* Ba2LaAg5Se6 (C2/m): r2SCAN+rVV10 ρ 6.52 g/cm^3, decomposition energy (negative if stable) -9 meV atom⁻¹, cohesive energy (E_coh) 4.12 eV per atom